First-principles data

Crystal & Space group & System & Method & Density of states within about 0.2 eV of the Fermi level [states/eV per atom] \\
\hline
intermetallic NbRh4Al5 & P4/mmm, #123 & (110) surface, film thickness 6.3 Å & DFT (r2SCAN) & 0.584 \\